Computed values

We ran ωB97M-V//r2SCAN+rVV10 on BH₃ on hydroxylated monoclinic ZrO₂(-111) with 4.5 bridging OH per nm² (coverage 0.75 per nm², intact) (remark: not checked against measurements; counts from the monomer, though the vapour can be largely dimers; a bond of the surface opens) and found that its adsorption energy (negative if bound) is -2.16 eV.
When Y/Ta co-substituted Hf₀.₅Zr₀.₅O₂ (monoclinic, P21/c) with cation fractions of 6.25% and 6.25%, respectively (stress-free, one quasi-random Hf14Zr14Y2Ta2O64 cell) is calculated with r2SCAN+rVV10, the monoclinic angle is 99.2 degrees and the volume per cation site is 34.79 Å³.
We ran r2SCAN+rVV10 on the reaction Si-O + NH3 → Si-NH2 + H-O of one molecule with one Si-O bond in Si₃₂C₁₆O₄₈H₃₂ model of organosilicate glass (SiCOH) in which one bridge in four is CH₂ (at one 1.64 Å bond picked as typical, with the attacked Si bonded to 2 O and 2 C, and the leaving O to 2 Si at an angle of 131° to the bond, with the molecule beside it, before it reacts) (remark: the glass is a bond-switching model) and found that its distance from the attacked Si to the leaving O is 1.64 Å, its distance from the attacked Si to the molecule's N is 4.30 Å, its distance from the molecule's N to the transferred H is 1.02 Å and its distance from the leaving O to the transferred H is 4.08 Å.
We ran B2GP-PLYP-D3(BJ)//ωB97X-D3(BJ) on the reaction PO(OH)₂(g) + e⁻ → P(OH)₂⁻(g, weakly bound fragment complex) + O(g) (remark: not checked against measurements; a ground state's spin is unsure) and found that its thermochemical threshold energy at 0 K is 4.70 eV.
We ran hybrid DFT (HSE06) on the C_N defect in w-AlN (charge 0, spin 1/2, about Cs symmetry, nucleus: Al with 3 N at 1.87 to 1.89 Å and 1 C at 2.03 Å, 2.03 Å from the atom with the most spin) (remark: the isotropic part lacks core polarization) and found that its principal ²⁷Al hyperfine value (smallest in size) is 34.7 MHz, its principal ²⁷Al hyperfine value (middle in size) is 35.4 MHz and its principal ²⁷Al hyperfine value (largest in size) is 87.8 MHz.
We ran transition-state theory on r2SCAN+rVV10 on the reaction O-H* + HfCp(OMe)3 → O-Hf(OMe)3* + CpH (HfCp(OMe)3 = (cyclopentadienyl)trimethoxohafnium) on β-Si3N4(0001) with 6.0 OH and 6.0 NH per nm² (1.50 nm² cell, gas at 10 Pa) (remark: this method missed its lab check on sticking probabilities; a higher saddle may lie on the way; the slab has a lower form; with estimated vibrations) and found that its log10 of the net rate per site in s⁻¹, ignoring competing reactions (150 °C) is -2.5, its log10 of the net rate per site in s⁻¹, ignoring competing reactions (250 °C) is -3.0, its log10 of the net rate per site in s⁻¹, ignoring competing reactions (350 °C) is -3.3 and its log10 of the net rate per site in s⁻¹, ignoring competing reactions (450 °C) is -3.5.
When an In atom (bonded to 6 O at 2.05 to 2.57 Å) in amorphous indium zinc oxide with an atomic In:Zn ratio of 1:3 (defect-free, quenched sample 3) is calculated with DFT (r2SCAN) (remark: such values missed their lab check, which had only other elements; a learned potential made the glass), the quadrupole coupling C_Q of ¹¹⁵In is -296 MHz and the field-gradient asymmetry η is 0.65.
When the initial uptake of (1-ethyl-1,4-cyclohexadiene)(ethylbenzene)ruthenium after the inhibitor aniline (100 Pa; a layer with a one-molecule gap in each cell wherever it stays) on clean TiN(100) vs. amorphous Si₃N₄ (4.3 NH₂/nm², 4.3 NH/nm²) (precursor at 10 Pa) is calculated with transition-state theory on r2SCAN+rVV10 (no better than guessing on published processes) (remark: this method missed its lab check on sticking probabilities; first steps on ideal surfaces, not a film's selectivity; one patch of a glass that a learned potential made; the limits are for a further step that takes 1 s or no time; the slab has a lower form; this approach missed its lab check on selectivity; uptake on Si3N4 is rough; uptake on TiN(100) is rough), the lower limit of log10 of the uptake rate on TiN(100) over that on Si3N4 (150 °C) is -7.8 and the upper limit of log10 of the uptake rate on TiN(100) over that on Si3N4 (150 °C) is -5.5.
We ran r2SCAN with HSE06 band edges on the Coᵢ defect in 3C-SiC (space group F-43m) (remark: a lower state may be missing) and found that its zero phonon line (hole capture at charge 0) is 1.41 eV, its relaxation energy (hole capture at charge 0) is 0.34 eV, its mean phonon energy (hole capture at charge 0) is 79 meV, its lower bound on the Huang Rhys factor (hole capture at charge 0) is 4.3, its classical barrier to nonradiative capture (hole capture at charge 0) is 0.82 eV and its emission width at 300 K (hole capture at charge 0) is 0.41 eV.
We ran ωB97X-D3(BJ) on gaseous SnMe3(O2CH)⁺ (doublet, cation of: (formato)trimethyltin) and found that its shortest Sn-C distance (center to ligand) is 2.092 Å, its longest Sn-C distance (center to ligand) is 2.582 Å, its shortest Sn-O distance (center to ligand) is 2.123 Å, its longest Sn-O distance (center to ligand) is 2.177 Å, its smallest C-Sn-C angle is 92 degrees and its largest C-Sn-C angle is 138 degrees.
When an As dangling bond (backed by one Al, one Ga and one In) near the interface of Al2O3 on As-terminated In0.5Ga0.5As(001) (0.8 Å into the In0.5Ga0.5As from interface 2, the lower As-terminated (001) face of In0.5Ga0.5As against Al2O3) is calculated with TASK (remark: one site in one model; one charge is only metastable; the carrier is trapped on other atoms nearby; the same calculation in HSE06 failed its lab check on Si and SiC), the transition level above valence band of In0.5Ga0.5As (0/-1) is -0.15 eV.
We ran optB88-vdW//rev-vdW-DF2 on SiI2CH3 adsorbed on Cu(111) (remark: the same calculation in rev-vdW-DF2 missed its lab check; some starts fell apart, so it may be short-lived) and found that its formation energy (against CH4(g), SiH4(g), HI(g) and H2(g)) is -1.74 eV.
We ran transition-state theory with Eckart tunneling on PW6B95-D3(BJ)//ωB97X-D3(BJ) on the ligand-exchange pathway from WCl₆ + AlH(CH₃)₂ to WHCl₅ + Al(CH₃)₂Cl in the gas phase (remark: not checked against measurements) and found that its log10 of the rate constant in cm³ molecule⁻¹ s⁻¹ (100 °C, high-pressure limit) is -15.7, its log10 of the rate constant in cm³ molecule⁻¹ s⁻¹ (200 °C, high-pressure limit) is -15.3, its log10 of the rate constant in cm³ molecule⁻¹ s⁻¹ (300 °C, high-pressure limit) is -15.0 and its log10 of the rate constant in cm³ molecule⁻¹ s⁻¹ (400 °C, high-pressure limit) is -14.7.
We ran LC-ωPBE on an undercoordinated Si atom with two Si neighbours and one O neighbour near the interface of a La-doped HfO₂/SiO₂ stack on Si(001) (0.5 Å into the Si from interface 1, the upper (001) face of Si against SiO2, total charge 0, reaction: Si• + H2 → Si-H + H) (remark: one path at one site in one model; the released atom ends up bonded, not free; may include a change elsewhere in the stack; the same calculation in HSE06 missed its lab check) and found that its energy of the initial state relative to the neutral dangling bond alone and H2 in the gas is 0.02 eV, its energy of the transition state relative to the neutral dangling bond alone and H2 in the gas is 0.92 eV and its reaction energy from separated reactants to separated products is 0.78 eV.
We ran HSE06 on r2SCAN geometries on 3C-SiC (F-43m) with As on 3.12% of the C sites (1.5×10²¹ cm⁻³) (periodic array of neutral dopants, at the undoped r2SCAN lattice, no spin-orbit coupling) (remark: not checked against measurements) and found that its shift on doping of the lowest level into which the conduction band edge splits is -0.470 eV, its spectral weight of the lowest level into which the conduction band edge splits is 33 %, its shift on doping of the second-lowest level into which the conduction band edge splits is 0.015 eV and its spectral weight of the second-lowest level into which the conduction band edge splits is 66 %.
We ran HSE06 on r2SCAN geometries on an In atom (bonded to 6 O; 3.50 Å from the defect) at an O vacancy (charge 0; the missing O was bonded to 1 In, 2 Ga and 1 Zn; nearest metals Ga at 1.5 Å, Zn at 1.7 Å, Ga at 2.4 Å, In at 2.5 Å and In at 3.5 Å) in amorphous InGaZnO₄ quenched at 270 K/ps (remark: such values missed their lab check, which had only other elements; a learned potential made the glass) and found that its quadrupole coupling C_Q of ¹¹⁵In is 147 MHz.
When ligand substitution in aqueous medium according to [Cu(H₂O)₄]⁺ + HS⁻ → [Cu(HS)(H₂O)] + 3 H₂O (ligand, in any protonation state: sulfide) is calculated with ωB97M-V/SMD//B3LYP-D4 with 12 explicit outer waters (remark: this method missed its lab check; the method's mean absolute error on like measurements is 1.8 log units), the log10 of the binding constant at 25 °C is 9.8 and the standard Gibbs energy of reaction at 25 °C is -56.0 kJ/mol.
We ran r2SCAN-D4//ωB97X-D3(BJ) on the appearance of O⁺ from gaseous PtOBr under electron impact (co-products: PtBr + 2 e⁻) (remark: not checked against measurements; a ground state's spin is unsure) and found that its thermochemical threshold energy at 0 K is 18.36 eV.
We ran a collision-limit estimate on ωB97M-V//PBE0-D3(BJ) on the gas-phase reaction AlH2Br → AlHBr + H (remark: not checked against measurements) and found that its log10 of an upper bound on the high-pressure rate constant in s⁻¹ (200 °C) is -22.1, its log10 of an upper bound on the high-pressure rate constant in s⁻¹ (300 °C) is -15.3 and its log10 of an upper bound on the high-pressure rate constant in s⁻¹ (400 °C) is -10.5.
We ran DD-r2SCAN on the V_Si defect in sinoite (Si₂N₂O) (net spin 1 μB at charge -3 and 0 μB at charge -4) (remark: an unsure charge correction) and found that its transition level above valence band (-3/-4) is 5.44 eV and its transition level below conduction band (-3/-4) is 2.60 eV.
We ran r2SCAN with HSE06 band edges on the P_O defect in tetragonal GeO₂ (remark: this method missed its lab check on levels) and found that its zero phonon line (hole capture at charge -1) is 3.56 eV, its relaxation energy (hole capture at charge -1) is 1.02 eV, its mean phonon energy (hole capture at charge -1) is 64 meV, its lower bound on the Huang Rhys factor (hole capture at charge -1) is 16.0, its classical barrier to nonradiative capture (hole capture at charge -1) is 1.58 eV and its emission width at 300 K (hole capture at charge -1) is 0.66 eV.
When the gas-phase dissociative electron attachment e⁻ + phenol → Ph⁻ + OH is calculated with B2GP-PLYP-D3(BJ)//ωB97X-D3(BJ) (remark: not checked against measurements), the thermochemical threshold energy at 0 K is 3.65 eV.
We ran DD-RSH-CAM on interstitial Ta in YAG (Y3Al5O12) (space group Ia-3d) (remark: a lower state may be missing; an unsure finite-size correction; this method missed its lab check on levels) and found that its emission width at 300 K (hole capture at charge +4) is 0.82 eV.
When SiCl₃CH₃ adsorbed on the Si-terminated HfSi(210) surface (b < c < a) is calculated with rev-vdW-DF2 (remark: this method missed its lab check), the adsorption energy (negative if bound) is -0.71 eV and the formation energy (against CH4(g), SiH4(g), HCl(g) and H2(g)) is -3.09 eV.
We ran r2SCAN+rVV10 on the reaction HfCl4 → HfCl3* + Cl* (dissociative adsorption) on bare hexagonal La2O3(0001) (1.20 nm² cell) (remark: not checked against measurements) and found that its adsorption energy before reaction (negative if bound) is -2.88 eV, its reaction energy (from the separated reactants to the product) is -2.21 eV and its reaction energy (from the separated reactants to the product, at the best site found) is -3.07 eV.
When tetragonal (P42/nmc) ZrO2 with Fe on 18.8% of the cation sites and compensating vacancies on 4.69% of the O sites (stress-free, one quasi-random Zr26Fe6O61 cell) is calculated with HSE06 on r2SCAN+rVV10 geometries (remark: not checked against measurements; the tetragonal cell is distorted, and is tetragonal only on average; an electronic state is unsure), the calculated band gap (counting any defect levels) is 3.44 eV.
We ran r2SCAN+rVV10 on a 4-atom Cu cluster on a free monolayer of MoS2, with one top S in 16 missing (lowest flat-lying form) (remark: the flat form isn't level) and found that its shortest Cu-Cu distance within the cluster is 2.30 Å, its shortest distance to a surface S atom is 2.24 Å, its net Bader charge on the cluster is 0.72 e, its net Hirshfeld spin moment on the cluster is 0.2 μB and its adhesion energy against the free cluster frozen in this shape (positive if bound) is 5.65 eV.
We ran RPBE//r2SCAN+rVV10 on the etch step *MoOF + *F → MoOF2(g) (the Mo is an adatom, and takes F from the terrace) on Mo(110) with a terrace F coverage of 0.9 nm⁻² (1.12 nm² cell) (remark: not checked against measurements; the open-shell product is less sure) and found that its overall barrier (largest rise from any state to a later one, desorption included) is 3.40 eV.
When charge-compensated Gd-doped tetragonal HfO₂ (P42/nmc) with Gd on 6.25% of cation sites and vacancies on 1.56% of O sites (clamped to the polar phase's (001) plane at -1% biaxial strain, in its own lowest orientation, one quasi-random Hf30Gd2O63 cell) is calculated with DFT (PBEsol) (remark: not checked against measurements), the mean optical permittivity is 5.13.
When wurtzite GaN with Sc on 8.33% of the cation sites ((0001) film at +1% biaxial strain, one quasi-random Ga44Sc4N48 cell) is calculated with DFT (PBEsol) (remark: not checked against measurements), the static permittivity perpendicular to c (at fixed strain) is 10.71 and the static permittivity along c (at fixed strain) is 12.01.
When an isolated Ar⁰–V⁰ atom pair (lowest electronic state found) is calculated with scalar-relativistic r2SCAN, the energy of the next electron configuration found above the lowest (0.9 Å apart) is 0.48 eV, the energy of the next electron configuration found above the lowest (1 Å apart) is 0.64 eV, the energy of the next electron configuration found above the lowest (1.1 Å apart) is 0.22 eV, the energy of the next electron configuration found above the lowest (1.2 Å apart) is 0.09 eV, the energy of the next electron configuration found above the lowest (1.3 Å apart) is 0.02 eV and the energy of the next electron configuration found above the lowest (1.4 Å apart) is 0.06 eV.
We ran r2SCAN+rVV10 on w-AlN:Sc with Sc at 50% of cation sites ((0001) film at -3% biaxial strain, one quasi-random Al24Sc24N48 cell, lowest unconstrained path found for polarization reversal in 48 formula units) (remark: not checked against measurements) and found that its switching barrier is 64.9 meV per formula unit.